First-principles data

| formula | space group | system | theory | remark | result |
|---|---|---|---|---|---|
| Si2CN4 (silicon carbodiimide nitride) | Aea2, orthorhombic | Na replacing Si (Na_{Si}) | DD-RSH-CAM | a further charge may be stable | highest stable defect charge state 3 e; lowest thermodynamically stable charge state -3 e |
| RuH2(PF3)4 on Ru(0001) with 5.7 preadsorbed NH per nm² | - | slab cell with a surface area of 1.59 nm² | RPBE//rev-vdW-DF2 | the same calculation in rev-vdW-DF2 missed its lab check on clean surfaces; an adsorbed state may be short-lived; only a state on top of the layer, and a chemisorbed one may have been missed; it may split as it lands | adsorption energy ΔE_ads (exothermic negative) 0.33 eV |
| aqueous cleavage of the Si-As bond of SiH2(OH)-AsH2 (a cluster model of arsenic-doped silicon) by HF with H3O⁺ | - | extra explicit H2O: 3, etchant: 1 mol/L, preassociated, mechanism: associative | ωB97M-V/SMD//B3LYP-D4 | this method missed its lab check | electronic part (gas phase) of the Gibbs activation barrier at 25 °C -16.6 kJ mol⁻¹; implicit solvation term in ΔG‡ (25 °C) 9.9 kJ mol⁻¹; ΔZPVE term in ΔG‡ (25 °C) 7.1 kJ mol⁻¹; thermal enthalpy part of the Gibbs energy barrier at 25 °C -0.4 kJ mol⁻¹; entropic component of the activation free energy (−TΔS, 25 °C) 53.0 kJ mol⁻¹ |
| a single Pt adatom on monolayer h-BN | - | - | DFT-PBEsol | the same calculation in r2SCAN+rVV10 missed its lab check on metal adatoms | adsorption energy relative to the free atom (negative = bound) -2.096 eV |
| HfSiO4 | I41/amd | Mn on Hf's site, charge +2, spin 5/2, about Cs symmetry, nucleus: Mn with 6 O at 1.85 to 2.07 Å, part of the defect and with the most spin | PBEsol on HSE06 geometries | not checked against measurements | CQ(⁵⁵Mn) 24.4 MHz |
| MoOCl4* + SiCl3* → MoOCl3* + SiCl4* on the Mo/Si-terminated tetragonal MoSi2(110) surface | - | - | harmonic transition-state theory on optB88-vdW//rev-vdW-DF2 | the same calculation in rev-vdW-DF2 missed its lab check on barriers | log₁₀(k1/s⁻¹), forward step, per site with θ = 1 for each adsorbed reactant, T = 200 °C 6.5; log₁₀(k1/s⁻¹), forward step, per site with θ = 1 for each adsorbed reactant, T = 300 °C 7.6; log₁₀(k1/s⁻¹), forward step, per site with θ = 1 for each adsorbed reactant, T = 400 °C 8.4; log10 of the site-normalized backward rate constant in s⁻¹ at unit coverages, 300 °C 4.8 |
| W5Si3 (pentatungsten trisilicide) | I4/mcm, tetragonal | W5Si3 structure, under uniaxial tensile stress along [110] | RPBE | past the first instability in r2SCAN | true tensile stress at 12.5% strain 24.2 GPa; true tensile stress at 15% strain 24.7 GPa; true tensile stress at 17.5% strain 24.7 GPa; true tensile stress at 20% strain 23.8 GPa |
| monoclinic HfO2 | P21/c | Te on O's site, charge -1, spin 1/2, on the O site with 3 Hf at a mean 2.08 Å, about C1 symmetry, nucleus: O with 4 Hf at 2.10 to 2.27 Å, 2.1 Å from the atom with the most spin | r²SCAN on HSE06 geometries | - | electric quadrupole interaction constant eQV_zz/h of O-17 -0.47 MHz; Voronoi spin population of the atom 0.074 electrons |
| a-InGaZnO (In:Ga:Zn = 1:1:4) with one O atom replaced by F | - | site mean | DFT-HSE06 | a learned potential made the glass; not checked against measurements; a lower hop is often missed; one hop doesn't show how mobile it is | lowest single-hop migration barrier of F, charge +1 1.49 eV |
| hydroxylated α-cristobalite SiO2(101) (single silanols, 4.9 OH/nm²) | - | band of the bend of CH bonded to two C and Hf (mixed with the C-C stretch of CH bonded to two C and Hf; the 4th highest in wavenumber of 6 such; 4 modes per cell) at the reacting site before the step O-Hf(C5H5)2Cl* + H2O → O-Hf(C5H5)2(OH)* + HCl (earlier: HfCp2Cl2 binds at O-H and loses Cl as HCl), 1.6 nm² per periodic cell | DFT-PBEsol | not checked against measurements | absolute IR intensity A per cell (E-field perpendicular to the surface) 5.9 km/mol |
| reaction H2* → 2 H* on Al-terminated Al3Ti(110) precovered with 3.6 N(CH3)2 per nm² | - | slab cell with a surface area of 1.4 nm² | optB88-vdW//rev-vdW-DF2 | the same calculation in rev-vdW-DF2 missed its lab check on clean surfaces' barriers; DFT didn't follow the whole path; the clean surface's value is doubtful | transition-state energy relative to that on the clean surface, both referenced to the gas phase 0.03 eV |
| NbOI2-type TiOI2 monolayer | - | antipolar configuration, cell rows with alternating polarization, in-plane lattice fixed to the polar form | DFT-PBEsol | not checked against measurements; rough, as the gap is nearly or fully closed; the gap closes away from the polar form, so it's sensitive to the k-mesh | ΔE relative to the polar phase 2.4 meV per 8-atom cell |
| theta-aluminum(III) oxide | - | interstitial Br (Br_{i}) diffusion, path: the lowest for long-range travel along one line, charge +1 | DFT-r2SCAN | not checked against measurements | lowest principal value of the migration dipole tensor, P_saddle − ⟨P_ground⟩ with the ground state averaged over its orientations (positive when it dilates the lattice) -10.4 eV; ΔP2 (ΔP1 ≤ ΔP2 ≤ ΔP3), principal values of the saddle-point elastic dipole minus the orientation-averaged ground-state dipole, positive = expansive 4.8 eV; largest principal value of the saddle-point elastic dipole tensor relative to the orientationally averaged ground-state dipole tensor (positive for lattice expansion) 10.5 eV |
| ruthenium diffusion along the Σ=5 (001) twist boundary of face-centred cubic Ir | - | - | DFT-r2SCAN | this method missed its lab check; not relaxed in its magnetic state | E_segr vs the solute in its ground-state site in bulk Ir (<0 = bound) -0.05 eV |
| CH3CH2CH2CH2* dissociating to CH3CH2CH2CH* + H* on Al/Cu-terminated η2-CuAl(001) (b < c < a) | - | - | RPBE//rev-vdW-DF2 | the barrier may be too low, as DFT didn't follow the whole path | activation barrier relative to the adsorbed reactant 1.97 eV |
| gas-phase dissociative ionization e⁻ + GaBr3(NCMe) → GaBr2(NCMe) + Br⁺ + 2 e⁻ | - | NCMe: acetonitrile | CCSD(T)//ωB97X-D3(BJ) | not checked against measurements | thermodynamic threshold (T = 0 K) 15.48 eV |
| amorphous InGaZnO4 | - | O atom (bonded to 1 In, 1 Ga and 1 Zn; 3.09 Å from the defect) at an O vacancy holding one H (charge -1; as H on metal; the missing O was bonded to 2 Ga and 1 Zn; nearest metals Ga at 1.4 Å, Zn at 1.9 Å, Ga at 2.3 Å, Ga at 3.0 Å and Zn at 3.4 Å) | DFT-r2SCAN | not checked against measurements; a learned potential made the glass; it may ionize in a larger cell; metals trap two of the electrons, and in HSE06 such forms are almost never as stable as charge +1; without the cell's charged background, about 0.2 eV higher per unit of positive charge; with the core hole its sign may differ | initial-state oxygen 1s core-electron binding energy minus its mean value in the film without defects -0.34 eV; O 1s binding energy shift in the initial-state approximation, relative to the same atom without the defect -0.05 eV |
| shorted metal-ferroelectric-metal structure of Pca2_1 HfO2(001) with Ti-terminated TiN(111) as top and bottom electrodes | - | thickness: 10 cation planes, electrodes: TiN (B1) strained to the film, model: abrupt single-domain, P reference: cubic fluorite | TASK on r²SCAN+rVV10 geometries | the same calculation in r2SCAN+rVV10 missed its lab check; includes any change in the interface's bonding | change in electron barrier height on polarisation reversal (pointing away from the electrode minus towards it) -0.07 eV |
| abstraction reaction Zn(CH3)2 + Cl → Zn(CH2)(CH3) + HCl in the gas phase | - | - | transition-state theory with Eckart tunneling on ωB97M-V//ωB97X-D3(BJ) | overstated, as the saddle lies below the reactants; the pair may be trapped as a complex | common logarithm of the high-pressure limiting rate coefficient in cm³ molecule⁻¹ s⁻¹ at 100 °C -9.4; common logarithm of the high-pressure limiting rate coefficient in cm³ molecule⁻¹ s⁻¹ at 200 °C -9.5; common logarithm of the high-pressure limiting rate coefficient in cm³ molecule⁻¹ s⁻¹ at 300 °C -9.6; common logarithm of the high-pressure limiting rate coefficient in cm³ molecule⁻¹ s⁻¹ at 400 °C -9.7 |
| GaN(000-1) surface with hydrogen adatoms | - | neutral Sc atom on Ga's site, θ(H) = 3/4, in-plane cell area 1.05 nm² | RPBE//r²SCAN+rVV10 | r2SCAN+rVV10 missed its lab check | segregation energy, 6th atomic layer → 2nd atomic layer (negative = favourable) 0.00 eV; energy of the atom in the fourth layer relative to the sixth layer -0.02 eV |
| amorphous In-Ga-Zn oxide (In:Ga:Zn = 3:2:1) | - | O atom (bonded to 2 In, 1 Ga and 1 Zn; 3.97 Å from the defect) at an O vacancy holding one H (charge +1; as H on metal; the missing O was bonded to 2 In and 1 Ga; nearest metals In at 1.9 Å, In at 2.1 Å, Ga at 2.7 Å, Ga at 3.1 Å and Ga at 3.4 Å) | LAK on r²SCAN geometries | such values missed their lab check; a learned potential made the glass | nuclear quadrupole coupling constant C_Q of ¹⁷O -2.78 MHz |
| a-GeSe | - | reaction Ge-Ge + HCl → Ge-Cl + H-Ge of one molecule with one Ge-Ge bond, one bond (d = 2.59 Å) picked for its low-lying product, attacked Ge with 2 Se and 1 Ge neighbours, leaving Ge with 3 Se and 1 Ge neighbours at 107°, 116°, 122° to the bond | r²SCAN+rVV10 | this method missed its lab check on reaction energies; a learned potential made the glass; the molecule splits at another bond first | change in Gibbs free energy on reaction at 1 bar per gaseous species and 25 °C 0.04 eV; change in Gibbs free energy on reaction at 1 bar per gaseous species and 400 °C 0.58 eV; change in Gibbs free energy on reaction at 1 bar per gaseous species and 900 °C 1.26 eV |
| surface reaction SiI4_ads → SiI3_ads + I_ads on CoSi2(110), Co/Si termination | - | - | harmonic transition-state theory on optB88-vdW//rev-vdW-DF2 | the same calculation in rev-vdW-DF2 missed its lab check on barriers | log₁₀ of the forward rate constant kf (s⁻¹) at 200 °C 12.1; log₁₀ of the forward rate constant kf (s⁻¹) at 300 °C 12.2; log₁₀ of the forward rate constant kf (s⁻¹) at 400 °C 12.3; log10 of the site-normalized backward rate constant in s⁻¹ at unit coverages, 300 °C -0.1; log10 of the probability of reaction per surface impingement from the gas at 300 °C 0.0 |
| trigonal yttrium oxide fluoride | - | vanadium replacing Y | DFT-HSE06 | - | nearest-neighbour V–O distance, charge state -1 2.09 angstrom; off-centre displacement of the V atom at charge -1 0.26 angstrom; nearest-neighbour V–O distance, charge state -2 2.07 angstrom; off-centre displacement of the V atom at charge -2 0.93 angstrom; nearest-neighbour V–O distance, charge state -3 2.07 angstrom; off-centre displacement of the V atom at charge -3 0.96 angstrom |